DFT results

According to transition-state theory on ωB97M-V//r2SCAN+rVV10, the reaction C2H5* + H2O → C2H6O + H* at a full inhibitor layer of iodoethane (bound by EtI → C2H5* + I*; 1.7 per nm²) on amorphous HfO2 with 6.7 OH per nm² (1.19 nm² cell, gas at 10 Pa) (remark: r2SCAN+rVV10 missed its lab check on layers' densities and losses; one patch of a glass that a learned potential made; other bonds change too) has a log10 of the net rate per site in s⁻¹ at 150 °C, for this reaction in the absence of competing ones of -16.0, a log10 of the net rate per site in s⁻¹ at 250 °C, for this reaction in the absence of competing ones of -12.8, a log10 of the net rate per site in s⁻¹ at 350 °C, for this reaction in the absence of competing ones of -10.6 and a log10 of the net rate per site in s⁻¹ at 450 °C, for this reaction in the absence of competing ones of -9.0.
According to transition-state theory on optB88-vdW//r2SCAN+rVV10, the reaction Ru(cymene)(chd) → Ru(cymene)* + chd (Ru(cymene)(chd) = (1,3-cyclohexadiene)(p-cymene)ruthenium) on native cobalt oxide, modelled as wurtzite CoO(0001) with 5.7 bridging OH/nm² (in-plane cell area 1.40 nm², pressure of the gas 10 Pa) (remark: r2SCAN+rVV10 missed its lab check on sticking probabilities; a higher saddle may lie on the way; a lower path may exist; the saddle covers only part of the step; this method nearly closes the oxide's gap; with estimated vibrations) has a log k (base 10, k in s⁻¹) for the surface reaction from the adsorbed state at 250 °C of -2.1.
At the transition-state theory on optB88-vdW//r2SCAN+rVV10 (no better than guessing on published processes) level, the initial uptake of bis(cyclopentadienyl)dimethylhafnium with no inhibitor on bare Mo(110) versus amorphous SiO2 with 4.1 OH per nm² (precursor at 10 Pa) (remark: r2SCAN+rVV10 missed its lab check on sticking probabilities; first steps on ideal surfaces, not a film's selectivity; one patch of a glass that a learned potential made; the slab has a lower form; this approach missed its lab check on selectivity; uptake on Mo(110) may be too high) shows a log10 of the uptake selectivity for Mo(110) over SiO2 (ratio of rates) at 150 °C of 0.0, a log10 of the uptake selectivity for Mo(110) over SiO2 (ratio of rates) at 250 °C of 0.0 and a log10 of the uptake selectivity for Mo(110) over SiO2 (ratio of rates) at 350 °C of 0.0.
According to transition-state theory on r2SCAN+rVV10, the reaction [C8H17S]* + MoCl5 → Cl* + [C8H17S]MoCl4* at a full inhibitor layer of 1-octanethiol (bound by OctSH → C8H17S* + ½ H2; 6.1 per nm²), less one molecule per cell, on clean W(110) (in-plane cell area 1.48 nm², pressure of the gas 10 Pa) (remark: not checked against measurements; from a constrained structure, not a true saddle; the adsorbed precursor is ionized, so this holds only at about one per cell; the separated products may be too high; the top may be a constrained point on the way into the layer; with estimated vibrations) has a log10 of the net rate per site in s⁻¹ at 250 °C, for this reaction in the absence of competing ones of 3.9, a log10 of the net rate per site in s⁻¹ at 400 °C, for this reaction in the absence of competing ones of 3.1 and a log10 of the net rate per site in s⁻¹ at 550 °C, for this reaction in the absence of competing ones of 2.5.